first transition state in the aqueous cleavage of the Si-H bond of Si(SiH3)2F-H (a cluster model of silicon) by water, 3 further explicit waters, in pure water, associative path; at this point: Si-O forms and 2 H transfers / ωB97M-V/SMD//B3LYP-D4 / Wiberg index of the scissile Si–H bond to the leaving group: 0.90 / IAO net charge q(Si) of the central atom: 0.73 e / IAO-derived partial atomic charge on the H being displaced: -0.17 e / forming-bond Si–O Wiberg index: 0.50
gas-phase dissociation AlCl(NMe2)2⁺ → Al(NMe2)2 + Cl⁺ / ωB97M-V//ωB97X-D3(BJ) (remark: not checked against measurements) / D(0 K): 10.43 eV
ordered Hf$_{0.5}$Zr$_{0.5}$O$_2$ [#2], Cu$_\text{i}$, ordered alloy / r²SCAN with HSE06 band edges (remark: a lower state may be missing; such peaks were too low in GaN) / vertical emission energy for radiative electron capture by the +2 state: 1.72 eV
YAG (Y3Al5O12) [Ia-3d], Si on Al's site, on the 24d site with 4 O neighbours at a mean 1.77 Å / DFT-HSE06 (remark: the host's gap may be too narrow; this method missed its lab check) / (0/+) thermodynamic transition level above the valence band edge: 6.01 eV / (0/+) thermodynamic transition level below the conduction band edge: 0.28 eV
bare Mo(110), one impact of a neutral 25 eV Cl atom, incident along the normal, on a line that passes 0.87 Å from Mo at the top and 0.84 Å from Mo 2.1 Å below the top, slab at 0 K, at the moment of the greatest force on the projectile / r²SCAN+rVV10 on r²SCAN geometries (remark: not checked against measurements; one trajectory, not a mean) / P.E. w.r.t. the resting slab and a non-interacting projectile: 11.18 eV
Ta2C [P-3m1], Si migration by the vacancy mechanism, on Ta's site, paired with a vacancy of Ta / optB86b-vdW on r²SCAN geometries (remark: the same calculation in r2SCAN missed its lab check) / activation energy for diffusion with a frozen-in vacancy concentration: 2.49 eV
isolated Ca atom on a suspended pristine 1H-TaS$_2$ monolayer, at the transition state for crossing the sheet / rev-vdW-DF2 / atom–sheet distance, measured from the sheet's mid-plane: 0.40 Å / Bader charge on the Ca atom: 1.33 e / Hirshfeld magnetic moment of Ca: 0.00 μB / net spin moment: 0 μB / nearest-neighbour Ca–S distance: 2.55 Å / nearest-neighbour Ca–Ta distance: 3.14 Å
gas-phase dissociative ionization e⁻ + EtPO3H2 → PO(OH)2 + C2H5⁺ + 2 e⁻, parent molecule: ethylphosphonic acid / B2GP-PLYP-D3(BJ)//ωB97X-D3(BJ) (remark: not checked against measurements) / thermochemical threshold E$_{th}$(0 K): 11.88 eV
otherwise hydrogen-terminated diamond(111), reaction H(g) + Cl* → HCl(g) (abstraction by a radical) at a surface C atom, H* on an C next to the site, 0.88 nm² cell / ωB97M-V//r²SCAN+rVV10 (remark: r2SCAN+rVV10 missed its lab check on barriers; no saddle was found) / overall energy barrier including desorption (largest rise from any state to a later one): 0.21 eV
dehydrated amorphous SiO$_2$ with strained, exposed Si sites and 1.4 free OH/nm², Zr atom (in Cl3Zr; bonded to 3 Cl, and to O of the surface) of reacted ZrCl4 (split into Cl3Zr (on O) and Cl (on Si)), 0.69 nm⁻² coverage / r²SCAN on r²SCAN+rVV10 geometries (remark: one small patch, and a learned potential made the glass; the surface is metastable, as it has a lower form; other products may be lower) / ground-state partial charge on Zr from Bader analysis: 2.41 e / Bader charge of Zr with the core hole (hole charge included): 2.38 e / screening electrons gained by the adsorbate with the core hole (Bader count, which overstates charge transfer): 0.28
overlayer of SiH on Si-terminated NbSi$_2$(10-12), 1.53 nm² surface supercell / rev-vdW-DF2 (remark: the surface itself rearranges; at best metastable in rev-vdW-DF2) / electron work function at a surface coverage of 15.0 nm⁻²: 4.40 eV / average net Bader charge on each adsorbate at 15.0 nm^-2: -0.09 e
surface reaction SiF$_4$* → SiF$_3$* + F* on the Si-terminated IrSi(011) surface (axes b < a < c) / RPBE//rev-vdW-DF2 / transition-state energy relative to the gas-phase reactant: 1.02 eV